crystal; space group; method; bulk modulus B_0 [GPa]; measured
Yb₂TlGe₂; P4/mbm; r2SCAN meta-GGA; 52; -
SrTh(PO₄)₂; P-1; r2SCAN meta-GGA; 121; -
SiB₃N₃H₄; P2₁/c; r2SCAN+rVV10; 65; -
SrLa₄Ti₄O₁₅; P-3c1; DFT (PBEsol); 170; -
SrHgCd; P6₃/mmc; r2SCAN meta-GGA; 36; -
Rb₃(PF₆)₂I; R-3c; r2SCAN+rVV10; 18; -
MgH₂; Pa-3; r2SCAN meta-GGA; 59; MgH2 (PbO2 type): bulk modulus 44 GPa
Co₂FeSi; Fm-3m; r2SCAN meta-GGA; 227; -